DFT results

BaAl2S4 [I422] was studied in r2SCAN+rVV10, where its bulk modulus equals 39 GPa. Within r2SCAN meta-GGA, Zr2NbAl [Cmcm] is found to have a computed band gap of 0.00 eV. Within r2SCAN meta-GGA, NbRuRhSn [I-4m2] is found to have a bulk modulus of 224 GPa. Within r2SCAN meta-GGA, La2Cu4SnGe3 [P-4m2] is found to have a shear modulus of 44.8 GPa, a Young's modulus of 116 GPa, a Poisson ratio of 0.30, a density of 7.63 g/cm³, a hydrostatic bulk modulus of 96.3 GPa and a universal anisotropy index of 0.15. Within r2SCAN+rVV10, C12H19Cl2N3OPd [P-1] is found to have an electrons per atom (filled shells, C 2p) of 2.9, a band centre from the valence band top (filled shells, C 2p) of -4.89 eV, an electrons per atom (filled shells, O 2p) of 4.8, a band centre from the valence band top (filled shells, O 2p) of -3.72 eV, an electrons per atom (filled shells, Cl 3p) of 5.5 and a band centre from the valence band top (filled shells, Cl 3p) of -1.71 eV. Within r2SCAN meta-GGA, La6GaGe2 [Immm] is found to have a states at the Fermi level per eV per atom of its element (La 5d) of 0.74, a states at the Fermi level per eV per atom of its element (La 4f) of 0.068, a states at the Fermi level per eV per atom of its element (Ga 4s) of 0.022, a states at the Fermi level per eV per atom of its element (Ga 4p) of 0.22, a states at the Fermi level per eV per atom of its element (Ge 4s) of 0.006 and a states at the Fermi level per eV per atom of its element (Ge 4p) of 0.12. C6H15ClN4O2 [P1] was studied in r2SCAN+rVV10 shifted to the HSE06 gap, where its refractive index at long wavelengths equals 1.63, its electronic permittivity equals 2.66, its refractive index at 589 nm equals 1.65, its birefringence at long wavelengths equals 0.100, its birefringence at 589 nm equals 0.105 and its Abbe number equals 55. When FeP4 (monoclinic, P21/c) is measured, the band gap is 0.32 eV (300 K, thermal gap, twice the resistivity activation energy, resistivity vs temperature). Within HSE06 hybrid DFT, FeP4 [P21/c] is found to have a computed least direct gap of 1.83 eV and a computed band gap with spin-orbit coupling of 1.39 eV.